DFT results

DFT (r2SCAN) gives a film with its surfaces parallel to the (11-20) planes of SrAlSiH (ca. 8 Å thick, outermost hydrogen exchanged for fluorine) a calculated direct band gap of 1.239 eV. DFT (LDA) predicts that SnO2 (space group P-3m1) has a calculated direct band gap of 1.913 eV. Experiment gives SnO2 (P42/mnm) a band gap of 3.6 eV (n-type).